Calculated properties

Compound & Space group & Method & Computed band gap [eV] \\
\hline
RbHgF2 & Pm & HSE06 & 3.1 \\
sodium iron osmium oxide Na2FeOsO6 & C2/m, #12 & HSE06 & 0.0 \\
ordered Cs0.5Rb0.5CoCl4 & P-1, #2 & HSE06 & 2.6 \\
Mg2ZrS4 & Cmcm & HSE06 & 1.1 \\
thallium manganese chloride Tl4Mn3Cl10 & I4/mmm, #139 & r²SCAN+U+rVV10 & 4.0 \\
silver nickel rhodium oxide Ag2NiRhO4 & P2/m, #10 & HSE06 & 0.0 \\
lead actinium bromide PbAc2Br2 & R-3m, #166 & HSE06 & 0.7 \\
cerium hafnium vanadium oxide CeHfV2O6 & P1, #1 & HSE06 & 2.0 \\
barium yttrium gold telluride BaYAuTe3 & C2/m, #12 & r²SCAN+rVV10 & 0.2 \\
sodium copper bromide Na3CuBr4 & I-42m, #121 & HSE06 & 3.6 \\
scandium rhodium fluoride ScRhF6 & R-3, #148 & HSE06 & 4.3 \\
LiNpClF4 & C2/m, #12 & r2SCAN & 1.5 \\
full-Heusler LuNi2Sn & - & r2SCAN & 0.0 \\
intermetallic BaSrSn & P-62m, #189 & r2SCAN & 0.0 \\
palladium bismuth antimonide Pd3BiSb & C2/m, #12 & r2SCAN & 0.0 \\
SrLaMnFeO6 & Pmma, #51 & HSE06 & 1.9 \\
KTl2CuCl5 & I4cm & r²SCAN+U+rVV10 & 0.2 \\
rubidium gallium protactinium bromide RbGaPaBr6 & P-31c, #163 & HSE06 & 3.4 \\
Ag9BS6 & P1, #1 & GW (G0W0@r²SCAN) & 1.1 \\
RbNaSiS3 & P-1, #2 & HSE06 & 4.2 \\
cesium arsenide CsAs & P-62m, #189 & r²SCAN+rVV10 & 0.7 \\
lutetium copper oxide LuCuO2 & R-3m, #166 & HSE06 & 3.9 \\
C7H2F4N2O & P2_1/c, #14 & HSE06 & 4.7 \\
Cu3BS4 & I-42m, #121 & r2SCAN & 0.0 \\
strontium bismuth plutonium oxide SrBi2PuO8 & Cmmm, #65 & HSE06 & 0.0 \\
CrGeIrO6 & P4_2nm, #102 & HSE06 & 0.9 \\
LiScIn2Cl6 & Fm-3m & HSE06 & 4.2 \\
Rb2WO2F4 & C2/m, #12 & r2SCAN & 2.9 \\
Ba3Ga10GeO20 & C2/m & HSE06 & 4.7 \\
BaNi(PO4)2 & C2/m, #12 & GW (G0W0@r²SCAN) & 2.1 \\
intermetallic FePd12Cu6 & R-3, #148 & r2SCAN & 0.0 \\
LiBiO2 & Ibam & HSE06 & 3.1 \\